Within HSE06 on r²SCAN geometries, an O atom (bonded to 3 Ga; 2.86 Å from the defect) at interstitial H (charge -1; as a hydroxyl; nearest metals Zn at 2.5 Å, Ga at 2.6 Å, In at 2.8 Å, In at 2.9 Å and In at 3.0 Å) in a-In–Ga–Zn–O with cation ratio In:Ga:Zn = 2:3:1 (remark: such values missed their lab check; a learned potential made the glass; metals trap two of the electrons, and in HSE06 such forms are almost never as stable as charge +1; includes a lasting rearrangement of the glass) is found to have a ¹⁷O quadrupolar coupling constant C_Q of 5.55 MHz.
Within r²SCAN+rVV10, a polar tetragonal (P4mm) PbTiO₃(001) slab between the (001) faces of two short-circuited rhodium electrodes (17 cation planes thick, ending in PbO, fcc Rh strained to fit the film, abrupt single-domain model) (remark: the same calculation in HSE06 missed its lab check) is found to have an EC − EF at the interface that the polarisation points away from of 1.03 eV, an electron injection barrier at the electrode to which the polarization points of 0.80 eV, a Φp (P pointing away from the interface) of 1.02 eV and a hole barrier height for polarization directed toward the interface of 1.25 eV.
Within unimolecular rate theory on CCSD(T)//PBE0-D3(BJ), gaseous AlH(CH3)Br (partial pressure 10 Pa in 100 Pa of N₂) (remark: the same calculation in ωB97M-V missed its lab check on main-group rates) is found to have a log10 of the summed rate of all one-step unimolecular decomposition pathways in s⁻¹ at 100 °C of -26.3, a log10 of the summed rate of all one-step unimolecular decomposition pathways in s⁻¹ at 200 °C of -17.9, a log10 of the summed rate of all one-step unimolecular decomposition pathways in s⁻¹ at 300 °C of -12.4, a log10 of the summed rate of all one-step unimolecular decomposition pathways in s⁻¹ at 400 °C of -8.6 and a temperature where the summed rate of all one-step unimolecular decomposition channels equals 0.01 s⁻¹ of 685 °C.
the gas-phase reaction Mo(MeCp)(CO)2(NO) → Mo(MeCp)(CO)(NO) + CO was studied in a collision-limit estimate on ωB97M-V//PBE0-D3(BJ) (remark: not checked against measurements), where its log10 of the upper-bound first-order rate constant (s⁻¹) in the high-pressure limit at 200 °C equals -3.9, its log10 of the upper-bound first-order rate constant (s⁻¹) in the high-pressure limit at 300 °C equals -0.1 and its log10 of the upper-bound first-order rate constant (s⁻¹) in the high-pressure limit at 400 °C equals 2.6.
The reaction Hf(OiPr)4 → C12H27HfO4* + H* (by C-H scission; Hf(OiPr)4 = tetraisopropoxohafnium) at a full inhibitor layer of acetylacetone (enol) (bound by Hacac → C5H7O2* + ½ H2; 2.7 per nm²) on clean W(110) (1.48 nm² supercell) was studied in optB88-vdW//r²SCAN+rVV10 (remark: not checked against measurements), where its energy of the transition state with respect to the separated reactants equals 1.25 eV, its Ea from the adsorbed state equals 2.40 eV, its increase in TS energy caused by the inhibitor, relative to the uninhibited surface, each at its best site equals 4.11 eV and its reaction energy with the products still adsorbed, referenced to the separated reactants equals 0.59 eV.
a slab of Pca2_1 HfO₂(111) in contact on both sides with the N face of short-circuited VN(111) electrodes (abrupt monodomain MFM stack, ferroelectric of 6 cation layers, rs-VN strained to its lattice, P with respect to cubic fluorite) was studied in PBEsol on r²SCAN+rVV10 geometries (remark: the same calculation in r2SCAN+rVV10 missed its lab check; the electrode is strained by up to 7.3%; an electrode reconstructed; sensitive to the k-mesh; sensitive to spin; includes any change in the interface's bonding), where its change in the interfacial barrier EC − EF on ferroelectric switching (P away from minus toward the electrode) equals -0.12 eV.
the reaction Ti(CH3CH(CH2)CH3)(N(CH3)2)2Cl* + H* → Ti(N(CH3)2)2Cl* + CH3CH(CH3)CH3* on Al-terminated Al3Ti(110) was studied in harmonic transition-state theory on optB88-vdW//rev-vdW-DF2 (remark: the same calculation in rev-vdW-DF2 missed its lab check on barriers), where its common logarithm of the rate constant of the forward reaction in s⁻¹ per site, at 200 °C and unit coverages equals 9.2, its common logarithm of the rate constant of the forward reaction in s⁻¹ per site, at 300 °C and unit coverages equals 10.0, its common logarithm of the rate constant of the forward reaction in s⁻¹ per site, at 400 °C and unit coverages equals 10.5 and its log10 of the reverse rate constant in s⁻¹ at 300 °C, per site at unit coverages equals -1.5.
Within transition-state theory on ωB97M-V, the gas-phase reaction Mo(NtBu)2(NMe2)2 + SiH4 → Mo(NtBu)2H(NMe2) + SiH3(NMe2) (remark: not checked against measurements; a lower saddle may have been missed) is found to have a base-10 logarithm of the per-molecule reaction rate in s⁻¹ at 200 °C and p(co-reactant) = 100 Pa of -4.1, a base-10 logarithm of the per-molecule reaction rate in s⁻¹ at 300 °C and p(co-reactant) = 100 Pa of -3.2 and a base-10 logarithm of the per-molecule reaction rate in s⁻¹ at 400 °C and p(co-reactant) = 100 Pa of -2.5.
Within RPBE, the Si adatom on Si/V-terminated C40 VSi2(0001) (ideal cut) (remark: the same calculation in r2SCAN missed its lab check on pure metals' adatoms; uses lower magnetic states in which it wasn't relaxed; this ideal face wouldn't be stable in equilibrium; the path runs obliquely to this direction) is found to have a migration energy barrier ΔEm for the slower of two perpendicular axes in the surface plane of 0.60 eV and a diffusion barrier along the faster of two orthogonal surface directions of 0.60 eV.
An O atom (bonded to 1 W at 1.97 Å and 2 Hf at 2.02 to 2.07 Å; 2.0 Å into the monoclinic HfO2(010) from the electrode's outer plane) in a stack of monoclinic HfO2(010) between W(110) electrodes was studied in r²SCAN ΔSCF (remark: atoms' shifts narrowly missed their lab check; one small model of the interface; the oxide's binding energies are probably too high), where its EB(O 1s) relative to EF, calibrated to one measured peak equals 530.50 eV.
the aqueous cleavage of the Si-Cl bond of Si(OSiH3)(OH)2-Cl (a cluster model of SiO2 with leftover Cl) by water (3 further explicit waters, in pure water, direct path with no adduct) was studied in DLPNO-CCSD(T)/CBS//B3LYP-D4 plus ωB97M-V/SMD solvation (remark: this method missed its lab check), where its Δ‡G at 25 °C (greatest increase from the reactants or any preceding local minimum) equals 45.8 kJ mol⁻¹ and its log10 of the Eyring rate constant per bond (s⁻¹) in pure water at 25 °C equals 4.8.
non-polar orthorhombic (Pbcn) HfO2 with Al on 12.5% of the cation sites and compensating vacancies on 3.12% of the O sites, with the dopants filling adjacent cation planes in turn, normal to the polar phase's a axis (no external stress, supercell composition Hf₂₈Al₄O₆₂) was studied in r²SCAN+rVV10 (remark: not checked against measurements), where its shortest lattice parameter of the pseudocubic cell equals 4.879 angstrom, its intermediate pseudocubic lattice parameter equals 5.149 angstrom and its maximum pseudocubic lattice parameter equals 5.597 angstrom.
Within ωB97X-D3(BJ), gaseous SnCl4(py) (name: tetrachloro(pyridine)tin) is found to have a widest Cl–Sn–N angle of 177 deg.
Within r2SCAN meta-GGA, interstitial W in TaN in P-6m2 is found to have a net Bader charge of tungsten of -0.20 e, an atomic magnetic moment of tungsten of 0.0 μB, a relaxation volume ΔV_rel of 27.3 Å³, a minimum W-N distance of 2.06 angstrom and a minimum W-Ta distance of 2.35 angstrom.
Within a collision-limit estimate on ωB97M-V//PBE0-D3(BJ), the gas-phase reaction TePhCl → TeCl + Ph (remark: not checked against measurements; spin-orbit coupling is treated only roughly) is found to have a log10 of the upper-bound first-order rate constant (s⁻¹) in the high-pressure limit at 200 °C of -10.7, a log10 of the upper-bound first-order rate constant (s⁻¹) in the high-pressure limit at 300 °C of -5.6 and a log10 of the upper-bound first-order rate constant (s⁻¹) in the high-pressure limit at 400 °C of -2.1.
Within HSE06 hybrid DFT, a titanium-on-molybdenum substitution (Ti_Mo) in 2H-molybdenum disulfide in P6₃/mmc (remark: this method missed its lab check on levels) is found to have an E_ZPL (hole capture, initial charge -2) of 0.83 eV, an E_rel (h⁺ capture at q = -2) of 0.02 eV, a luminescence peak if a centre of charge -2 captures a hole radiatively of 0.81 eV and a free-to-bound emission linewidth at 300 K (hole capture in charge state -2) of 0.07 eV.
the oxygen monovacancy in the near-interface region of nitrogen-incorporated SiO₂ on the 4H-SiC polar faces (interface 2: nitrided SiO₂/4H-SiC(0001̄), C face, depth into amorphous SiO₂: 4.3 Å, site coordination: 2 Si) was studied in TASK (remark: one site in one model; one charge is only metastable; not converged with the cell's size; the same calculation in HSE06 missed its lab check), where its Fermi level above the 4H-SiC VBM at which charge states +2 and 0 have equal formation energy equals -0.05 eV.
Within HSE06-D3(BJ)//r²SCAN+rVV10, the reaction O-MoCl2(OH)2* + H2O → O-MoCl(OH)3* + HCl (co-reactant's ligand exchange; following O-H* + MoCl5 → O-MoCl4* + HCl and then O-MoCl4* + H2O → O-MoCl3(OH)* + HCl and then O-MoCl3(OH)* + H2O → O-MoCl2(OH)2* + HCl; the grafted Mo is bonded to one O of the surface) on α-cristobalite SiO₂(101) surface with a single-silanol density of 4.9 nm⁻² (1.63 nm² surface cell) (remark: not checked against measurements) is found to have an E_ads before reaction (negative = bound) of -0.70 eV and an overall reaction energy at the best site found, separated reactants to separated products of 0.20 eV.
Within transition-state theory on optB88-vdW//r²SCAN+rVV10, the reaction phenol → OPh* + H* (by O-H scission) on amorphous Al2O3 with 7.2 OH per nm² (1.11 nm² cell, gas at 10 Pa) (remark: r2SCAN+rVV10 missed its lab check on sticking probabilities; a lower path may exist; includes a surface proton's move; one patch of a glass that a learned potential made; the product can fall back, so it assumes a further step that takes 1 s; the slab has a lower form; with estimated vibrations) is found to have a log10(r_net / s⁻¹) per site at 150 °C, competing reactions neglected of -0.9, a log10(r_net / s⁻¹) per site at 250 °C, competing reactions neglected of -2.2, a log10(r_net / s⁻¹) per site at 350 °C, competing reactions neglected of -4.1 and a log10(r_net / s⁻¹) per site at 450 °C, competing reactions neglected of -5.5.
Within r²SCAN on r²SCAN+rVV10 geometries, a t-HfO₂ (001) slab in vacuum (P42/nmc, 4 cation layers) ((a, b, c) = (3.6, 3.6, 5.2) Å for indexing, 2:1 F-for-O exchange on both faces, 2 O replaced per face per 25 Å² cell) (remark: not checked against measurements; the film left that phase as it relaxed, and what it became depends on the search) is found to have a surface excess energy per unit area, averaged over the top and bottom surfaces and referenced to the crystal and free HF and H₂O at 0 K of -1.457 J/m2, a ΔE vs. bulk m-phase (P21/c) and free HF and H₂O at 0 K of -430.5 meV per cation, a reaction energy ΔEr of the pristine film with HF, releasing H₂O, per O replaced by 2 F (negative if favourable) of -2.323 eV and a size of the vacuum-level shift from one face to the other of 0.01 eV.
A Zn atom (bonded to 4 O; 2.76 Å from the defect) at interstitial H (charge -1; as H on metal; nearest metals In at 2.0 Å, In at 2.0 Å, Zn at 2.8 Å, In at 2.9 Å and In at 3.8 Å) in non-crystalline In-Zn oxide of metal composition In:Zn = 1:1 was studied in r2SCAN meta-GGA (remark: not checked against measurements; a learned potential made the glass; usually not the lowest form at this charge; without the cell's charged background, about 0.2 eV higher per unit of positive charge; with the core hole its sign may differ), where its initial-state contribution to the Zn 1s binding energy shift from the average over Zn atoms in the defect-free film equals 0.19 eV and its initial-state Zn 1s core-level shift (CLS) from the same atom's binding energy in the pristine structure equals -0.08 eV.
Within ωB97M-V//ωB97X-D3(BJ), gaseous Co(OAc) (name: (acetato)cobalt) (remark: not checked against measurements) is found to have a vertical ionisation energy (VIE) of 7.56 eV, an adiabatic IE of 7.30 eV, an EA_vert of 0.83 eV and an adiabatic electron affinity (AEA) for forming the rearranged anion of 1.08 eV.
Within DFT-LDA, monoclinic P21/c Hf₀.₅Zr₀.₅O₂ with 3.12% cation-site Ca doping and 1.56% of O sites vacant for charge compensation (Zr₁₆Hf₁₅CaO₆₃ SQS supercell, one configuration, matched to the polar phase's (001) plane at -3% biaxial strain, own lowest-energy orientation) (remark: not checked against measurements) is found to have a shortest lattice parameter of the pseudocubic cell of 4.851 angstrom, an intermediate pseudocubic lattice parameter of 5.043 angstrom and a maximum pseudocubic lattice parameter of 5.365 angstrom.
Within r2SCAN meta-GGA, wurtzite AlN with 8.33% Zn and 8.33% Si on the cation sublattice ((0001) film, biaxial strain ε = +1%, one quasi-random cation arrangement in an Al₄₀Zn₄Si₄N₄₈ cell) (remark: not checked against measurements) is found to have a piezoelectrically stiffened longitudinal sound velocity along the c axis of 10.44 km s⁻¹.